{"formula": "tetragonal ZnSe2 (zinc diselenide)", "sg": "P-42_1m", "xc": "DD-r2SCANH with spin-orbit coupling", "calculated band gap Eg [eV]": 2.35}
{"formula": "HoFeB", "sg": "P4/nmm", "xc": "r2SCAN+DMFT at 600 K with a fixed double counting, paramagnetic, from the conductivity under 0.5 eV", "DMFT plasma energy from the partial conductivity sum rule with a cutoff of 0.5 eV [eV]": 4.23}
{"formula": "chalcopyrite CdSiSb2(110) surface", "xc": "r2SCAN+rVV10", "surface energy σ [J/m^2]": 0.62}
{"formula": "SrCu(SO3)2", "sg": "C2/c", "xc": "Boltzmann equation in r2SCAN+U", "remark": "without scattering by spins", "maximum-to-minimum directional phonon thermal conductivity ratio at 300 K from r²SCAN+U": 2.21, "lattice thermal conductivity κl along the lowest-conductivity direction, calculated with r²SCAN+U at 300 K [W/(m·K)]": 1.46, "average lattice thermal conductivity at 300 K from the Boltzmann transport equation with r2SCAN+U [W/(m·K)]": 2.56}
{"formula": "Mg2NF", "sg": "I41/amd", "xc": "hybrid DFT (HSE06)", "calculated band gap Eg [eV]": 3.48}
{"formula": "cubic Mn2FeSi", "sg": "F-43m", "case": "j: 0.2, double counting: fixed, bands: r2scan, kelvin: 600, wavelength: 5000", "xc": "r2SCAN+DMFT at 600 K with J = 0.2 eV and a fixed double counting", "band gap in the paramagnetic state (DMFT optics) [eV]": 0.0, "DMFT reflectance at 5000 nm [%]": 80, "optical absorption coefficient α at λ = 5000 nm (DMFT) [per μm]": 21.5, "conductivity spectral weight from 0 to 0.5 eV in DMFT, normalised to its band-theory value [%]": 76, "fraction of incident solar energy absorbed by the flat metal surface in DMFT [%]": 35, "light transmittance τv (metal film, thickness 10 nm, DMFT) [%]": 16}
{"formula": "BiCo2BP2O10", "sg": "P21/m", "xc": "r2SCAN+U", "net magnetic moment μ [μB/atom]": 0.00}
{"formula": "rhombohedral LaY3Se4", "sg": "R-3m", "xc": "DFT (r2SCAN)", "electrical resistivity due to phonon scattering at 300 K in the direction of highest conductivity, calculated with r²SCAN [μΩ cm]": 33.11}
{"formula": "Y2(CN2)3", "sg": "R-3c", "xc": "r2SCAN, averaged at 300 K, over all directions", "average hole effective mass [m_e]": 2.92}
{"formula": "Mn2InCr3Se8", "sg": "R-3m", "xc": "derived from Berry phases for the Born charges (r2SCAN)", "mean Born dynamical charge on In [e]": 3.41}
{"formula": "orthorhombic In8SiO14(010) surface", "sg": "Pmc2_1", "xc": "DFT (r2SCAN)", "surface energy σ [J/m^2]": 0.84}
{"formula": "stannite Cu2HgGeTe4", "xc": "DFT (r2SCAN)", "bulk modulus K [GPa]": 51}
{"formula": "Mn5O8", "sg": "C2/m", "xc": "Boltzmann equation in r2SCAN", "remark": "without scattering by spins", "ratio of the largest to the smallest principal lattice thermal conductivity at 300 K calculated with r2SCAN": 1.76, "lattice thermal conductivity along the least conductive direction at 300 K (r2SCAN) [W/(m·K)]": 8.35, "directionally averaged lattice thermal conductivity κL at 300 K from the r2SCAN phonon BTE [W/(m·K)]": 12.41}
{"formula": "monoclinic CsHgTl", "sg": "C2/m", "xc": "DFT (r2SCAN)", "formation enthalpy [eV per atom]": -0.21}
{"formula": "orthorhombic MgZn2S3", "sg": "Cmc2_1", "xc": "r2SCAN+rVV10", "κph,a (300 K, r2SCAN BTE) [W/(m·K)]": 14.56, "κL along b at 300 K (r2SCAN, phonon BTE) [W/(m·K)]": 15.52, "c-axis κ_lat at 300 K from first-principles Boltzmann transport (r²SCAN) [W/(m·K)]": 17.01, "phonon mean-free-path at a normalised accumulated thermal conductivity of 0.5 at 300 K (Peierls–Boltzmann equation, r²SCAN) [nm]": 261.8, "r2SCAN-BTE orientationally averaged lattice thermal conductivity at 300 K in the isotopically pure limit [W/(m·K)]": 16.20, "four-phonon (4ph) share of scattering among the phonons responsible for heat transport at 300 K from the Peierls–Boltzmann equation in r2SCAN [%]": 11.2}
{"formula": "MgSb2O4", "sg": "P42/mbc", "xc": "hybrid DFT (HSE06)", "calculated min. direct gap [eV]": 3.48, "calculated band gap in the presence of spin-orbit coupling [eV]": 3.46, "ρ [g/cm^3]": 5.08, "decomposition energy (negative if stable) [meV per atom]": -46, "experiment": "density = 5.09 g/cm³"}